Calculated properties

At the r2SCAN+rVV10 level, Ga-Gd codoped zincblende AlN with 4.17% and 4.17% of the cations replaced, respectively (cell and ions relaxed to zero stress, single Al44Ga2Gd2N48 SQS cell) shows an ECN(N) of 3.9 and an average first-shell bond length of N of 1.901 Å.
According to r2SCAN+rVV10, Mg-Ge codoped zincblende AlN with 25% and 25% of the cations replaced, respectively (cell and ions relaxed to zero stress, single Al24Mg12Ge12N48 SQS cell) has an ECN(N) of 3.8 and an average first-shell bond length of N of 1.911 Å.